Calculated properties

CaMg2Sb2 (P-3m1) ((0001)-plane biaxial strain: +3%) was studied in WC, where its calculated smallest direct gap equals 0.816 eV.
Within HSE06+D3(BJ), Lu2PbI2 (R-3m) (ε_biax = -2.25% in the (0001) plane, all other strains zero) (remark: doubtful: the gap is so narrow that the bands may be crossed or inverted) is found to have a calculated smallest direct gap of 0.827 eV.